compound & symmetry & case & method & result \\
\hline
NbTi₃O₈ & #25 & +2.25% shear strain between [010] and [100] & MACE-MPA-0 (machine-learned potential) & energy relative to the unstrained structure 0.670 meV per atom; shear stress component 0.528 GPa \\
MgPb2S2Se & Imm2 & +1.5% biaxial strain in the (100) plane, other dimensions held & MACE-MPA-0 (machine-learned potential) & energy relative to the unstrained structure 4.098 meV per atom; avg. in-plane stress (+ = tension) 1.669 GPa \\
Mg₄GeSiO₈ & #156 & +3% biaxial strain in the (0001) plane, other dimensions held & PBE & energy relative to the unstrained structure 12.61 meV per atom; avg. in-plane stress (+ = tension) 6.051 GPa \\
Mg₂HgSeTe₂ & #119 & +3.6% biaxial strain in the (001) plane, other dimensions held & PBEsol & energy relative to the unstrained structure 21.33 meV per atom; avg. in-plane stress (+ = tension) 2.849 GPa \\
CaLaSn6 & P4/mmm & -2% biaxial strain in the (110) plane & PET-OMAD-S (machine-learned potential) & energy relative to the unstrained structure 6.057 meV per atom; avg. in-plane stress (+ = tension) -1.861 GPa \\
SnPbGe₂ & #25 & -2.4% biaxial strain in the (100) plane, other dimensions held & PET-OMAD-S (machine-learned potential) & energy relative to the unstrained structure 11.47 meV per atom; avg. in-plane stress (+ = tension) -2.698 GPa \\
ZnS & P63mc & +1.6% biaxial strain in the (0001) plane & Stillinger-Weber (force field) & energy relative to the unstrained structure 2.903 meV per atom; avg. in-plane stress (+ = tension) 1.432 GPa \\
CdZn3S2Se2 & R3m & +2.4% biaxial strain in the (11-20) plane, other dimensions held & Stillinger-Weber (force field) & energy relative to the unstrained structure 13.00 meV per atom; avg. in-plane stress (+ = tension) 3.670 GPa \\